compound & space group & system & method & remark & distance from the Cu atom to its nearest neighbour, O (charge +3) [Å] & displacement of the Cu atom from the lattice site (charge +3) [Å] & distance from the Cu atom to its nearest neighbour, O (charge +1) [Å] & displacement of the Cu atom from the lattice site (charge +1) [Å] & distance from the Cu atom to its nearest neighbour, O (charge 0) [Å] & displacement of the Cu atom from the lattice site (charge 0) [Å] \\
\hline
YAG (Y3Al5O12) & Ia-3d & Cu on Y's site & HSE06 & this charge state isn't settled & 1.83 & 1.02 & 1.90 & 0.86 & 1.91 & 0.82 \\